At the r²SCAN+rVV10 level, a (110)-oriented SrTiO<sub>3</sub>/SrZrO<sub>3</sub> perovskite superlattice (alternating 3 and 1 cation planes, zero stress) (remark: not checked against measurements) shows an energy of formation from the perovskites, 0.75 SrTiO<sub>3</sub> + 0.25 SrZrO<sub>3</sub> of 80.4 meV per formula unit.